NiY2Ge3 (#191) by vdW-DF-cx -> density of states within about 0.4 eV of the Fermi level 0.389 states/eV per atom
ordered Sr0.5Ca0.5Bi3 (#65), chemically ordered, P4/mmm by DFT (r2SCAN) -> density of states within about 0.4 eV of the Fermi level 0.481 states/eV per atom
CrZrSi4C6 (#25), uniaxially strained by -3% along [001] by SCAN -> density of states within about 0.4 eV of the Fermi level 0.129 states/eV per atom, spin polarisation near the Fermi level 61.29 %, largest spin moment on one atom 2.081 μB
GaPtW4S8 (#216) by DFT-PBEsol (remark: doubtful: the average over energy may be far from the value at the Fermi level itself, and can even change the other way) -> density of states within about 0.4 eV of the Fermi level 0.454 states/eV per atom
ZrHfB (#10), (001) in-plane biaxial strain of -1.6% by DFT (r2SCAN) -> density of states within about 0.4 eV of the Fermi level 0.566 states/eV per atom, energy relative to the unstrained cell 8.795 meV/atom, mean in-plane stress, positive in tension -5.391 GPa
BiY2Te (#227) by TM -> density of states within about 0.4 eV of the Fermi level 0.425 states/eV per atom
PdAu (Imma) by DFT-PBEsol (remark: doubtful: the k-mesh, or the interpolation on it, may be too coarse) -> density of states within about 0.4 eV of the Fermi level 0.878 states/eV per atom
Pd5MnCd4 (#123), NM calculation by DFT (r2SCAN) -> density of states within about 0.4 eV of the Fermi level 0.660 states/eV per atom
Cd5S2Se2Te (#2) by hybrid DFT (HSE06) -> density of states within about 0.4 eV of the Fermi level 0.055 states/eV per atom
CoZrSi (#62), (100) in-plane biaxial strain of +3% by rVV10 -> density of states within about 0.4 eV of the Fermi level 0.758 states/eV per atom
Cu6AgNi (#25) by DFT-PBEsol -> density of states within about 0.4 eV of the Fermi level 0.470 states/eV per atom
ordered Sn1.5Si1.5C4 (#160) by hybrid DFT (HSE06) -> density of states within about 0.4 eV of the Fermi level 0.021 states/eV per atom
NiCo4WSi9 (#160), uniaxially strained by -3.6% along [1-100] by DFT (r2SCAN) -> density of states within about 0.4 eV of the Fermi level 0.320 states/eV per atom, energy relative to the unstrained cell 13.58 meV/atom, uniaxial stress, positive in tension -9.340 GPa
HfSbTe4 (#5) by rev-vdW-DF2 -> density of states within about 0.4 eV of the Fermi level 0.523 states/eV per atom, energy relative to the C2/m order with 67% unlike pairs 11.51 meV/atom
PdMn (#123), +1.5% strain along the [001] axis, no transverse cell relaxation by DFT-PBEsol -> density of states within about 0.4 eV of the Fermi level 0.529 states/eV per atom, largest spin moment on one atom 3.693 μB, energy relative to the unstrained cell 2.277 meV/atom, uniaxial stress, positive in tension 3.362 GPa; vs experiment: unstrained PdMn (CuAuI type, P4/mmm): ordered moment = 4.4 μB (for Mn, 298 K, neutron diffraction)
NiPt2Fe8Mn (#25) by HSE12 -> density of states within about 0.4 eV of the Fermi level 0.238 states/eV per atom, spin polarisation near the Fermi level -41.50 %, largest spin moment on one atom 3.726 μB
spinel Cr2CuSe4 by DFT-PBEsol -> density of states within about 0.4 eV of the Fermi level 0.347 states/eV per atom, spin polarisation near the Fermi level 66.92 %, largest spin moment on one atom 2.758 μB; vs experiment: ordered moment = 2.3179 μB (spinel, for Cr, 298 K, B site)
Cr6FeCoB4 (Amm2), +0.8% biaxial strain in the (001) plane by N12 -> density of states within about 0.4 eV of the Fermi level 0.824 states/eV per atom
Ir4MnGe6 (#121), same cell size and shape as MnCo4Ge6 by DFT-PBEsol -> density of states within about 0.4 eV of the Fermi level 0.268 states/eV per atom, spin polarisation near the Fermi level -25.66 %, shear modulus (Hill average) 79.69 GPa, Young's modulus (Hill average) 223.2 GPa, elastic constant C11 524.8 GPa, elastic constant C12 320.8 GPa
CuMg7O8 (#166) by DFT (r2SCAN) -> density of states within about 0.4 eV of the Fermi level 0.162 states/eV per atom, spin polarisation near the Fermi level -99.97 %, largest spin moment on one atom 0.645 μB
NbAlHfN3 (#156) by DFT (r2SCAN) -> density of states within about 0.4 eV of the Fermi level 0.191 states/eV per atom
PdPt3Si4 (Pm) by DFT (LDA) -> density of states within about 0.4 eV of the Fermi level 0.258 states/eV per atom
VNiO4 (#74), (001) in-plane biaxial strain of +2.4% by GAM -> density of states within about 0.4 eV of the Fermi level 0.507 states/eV per atom, spin polarisation near the Fermi level -11.42 %, largest spin moment on one atom 1.040 μB
Al2CdZnCu4Te8 (#38), (001) in-plane biaxial strain of -1% by DFT-PBEsol -> density of states within about 0.4 eV of the Fermi level 0.426 states/eV per atom, energy relative to the unstrained cell 0.590 meV/atom, mean in-plane stress, positive in tension -0.472 GPa